compound & space group & system & expt. & theory & remark & result \\
\hline
K$_6$ZnTe$_4$ & P6$_3$mc & (0001) in-plane biaxial strain of +1% & - & GGA-PBE & - & calculated smallest direct gap 1.554 eV \\
WCu & R$\bar{3}$m & - & - & GGA-PBE & - & volume 14 Å³ per atom \\
CuAu-ordered Ga$_2$AsP & - & (001) in-plane biaxial strain of -3% & - & r2SCAN+D3(BJ) & - & volume 21 Å³ per atom \\
PbCdSeTe & R3m & - & - & GGA-PBE & - & density 7.468 g/cm³; mean distance to the nearest neighbour 3.007 Å; lattice constant a 4.363 Å; lattice constant c 21.29 Å; mean distance from the Cd site to its 6 nearest neighbours 2.993 Å \\
MnZnO2 & Pmc21 & -3% biaxial strain in the (001) plane & - & PET-OMat-S (machine-learned potential) & - & volume 13 Å³ per atom \\
GaBi & F$\bar{4}$3m & in the unit cell of GaSb & - & PBE+D3 & - & longitudinal speed of sound in a polycrystal 3.443 km/s; transverse speed of sound in a polycrystal 1.680 km/s; elastic Debye temperature 181.6 K \\
Ba$_2$TiSnO$_6$ & P4/mmm & at a pressure of 9 GPa & - & GGA-PBE & - & volume 13 Å³ per atom \\
cubic CsCdCl3 & Pm-3m & - & - & vdW-DF-C09 & without LO-TO splitting & highest zone-center phonon 244 cm⁻¹ \\
WMo$_3$O$_{12}$ & Pm & uniaxial strain ∥ [100]: +2.4% & - & HSE06@PBE & - & calculated smallest direct gap 4.330 eV \\
W$_4$S$_3$Te$_5$ & P3m1 & - & - & rVV10 & - & bulk modulus 49 GPa \\
Al$_3$P$_2$As & Cm & - & - & LDA & - & hole mass (harmonic mean over directions) 0.412 m_e \\
PbHgTe$_2$ & R3m & (0001) in-plane biaxial strain of +2.4% & - & r2SCAN+D3(BJ) & - & strain normal to the (0001) plane -2.277 % \\
LaZn2 & P6/mmm & +0.75% shear strain between [1-100] and [0001] & - & PET-OMat-S (machine-learned potential) & - & energy relative to the unstrained cell 0.042 meV/atom; shear stress 0.082 GPa \\
cubic BaZrO3 & Pm-3m & +1.6% uniaxial strain along [111] & - & rigid-ion Morse (force field) & - & energy relative to the unstrained cell 2.512 meV/atom; uniaxial stress, positive in tension 3.416 GPa \\
ScAg$_2$ & I4/mmm & - & a = 3.519, c = 8.992 Å (MoSi2 type) & GGA-PBE & - & density 7.589 g/cm³; mean distance to the nearest neighbour 2.929 Å; lattice constant a 3.567 Å; lattice constant c 8.966 Å; mean distance from the Ag site to its 10 nearest neighbours 2.944 Å \\
Zn6SSe5 & C2/m & - & - & PET-OMat-S (machine-learned potential) & without LO-TO splitting & highest zone-center phonon 199 cm⁻¹ \\
In$_2$GaAs$_3$ & I$\bar{4}$m2 & - & - & GGA-PBE & - & volume 28 Å³ per atom \\
GeSiO4 & C2 & +1.5% uniaxial strain along [001] & - & r²SCAN & doubtful & hole mass (harmonic mean over directions) 4.868 m_e \\
Hf$_3$ZrO$_8$ & Cmmm & at a pressure of 2.5 GPa & - & MACE-MPA-0 (machine-learned potential) & - & volume 11 Å³ per atom \\
argutite (GeO$_2$) & - & +1.5% shear deformation between [110] and [001] & - & GGA-PBE & - & mean distance to the nearest neighbour 1.895 Å; shortest distance from O to its first shell of neighbours 1.889 Å; longest distance from O to its first shell of neighbours 1.950 Å \\
diamond cubic Si & Fd-3m & at 1.5 GPa & Si (diamond, Fd-3m) at ambient pressure: bulk modulus = 98 GPa & GGA-PBE & - & bulk modulus 96 GPa \\
InAlPSb & P$\bar{4}$m2 & - & - & r²SCAN & doubtful: it includes the strain energy of another functional's geometry & formation energy -0.3 eV per atom \\
MnSnSe$_3$ & R3 & uniaxial strain ∥ [0001]: -1% & - & WC & - & density of states within about 0.2 eV of the Fermi level 0.417 states/eV per atom; spin polarisation near the Fermi level 15.08 %; largest spin moment on one atom 4.035 μB \\
LiCuHgI$_4$ & P222 & - & - & GGA-PBE & - & bulk modulus 13 GPa \\
NiAs-type MnSe & P6$_3$/mmc & (0001) in-plane biaxial strain of -2% & - & LDA & - & lowest optical phonon at the zone centre (negative if imaginary) 121.9 cm⁻¹ \\
WCrGe$_2$Si$_2$ & Amm2 & (100) in-plane biaxial strain of +2%, no out-of-plane cell relaxation & - & LDA & - & energy relative to the unstrained cell 16.40 meV/atom; mean in-plane stress, positive in tension 9.387 GPa \\
Na$_2$TaNbO$_6$ & P4/mmm & +2.25% shear deformation between [001] and [100] & - & GGA-PBEsol & - & energy relative to the unstrained cell 1.510 meV/atom; shear stress 1.751 GPa \\
LaBiAl2O6 & R32 & on the lattice of LaBiFe2O6 & - & LDA & - & calculated smallest direct gap 2.545 eV \\
ScBiFe$_2$O$_6$ & R3 & FM spin arrangement & - & LDA & - & largest spin moment on one atom 3.366 μB \\
La2TiCrO7 & Cmc21 & - & - & PBE+U & - & magnetic moment 0.2 μB per atom \\
Eu4Ag3InAs4 & P-6m2 & at 1 GPa & - & RPBE & - & largest spin moment on one atom 7.142 μB \\
Mo$_5$Cr$_2$ & Fmmm & (001) in-plane biaxial strain of +1% & - & GGA-PBEsol & - & lattice constant a 3.103 Å; lattice constant b 4.394 Å; lattice constant c 29.59 Å; density 9.611 g/cm³; mean distance to the nearest neighbour 2.588 Å; shortest distance from Cr to its first shell of neighbours 2.545 Å \\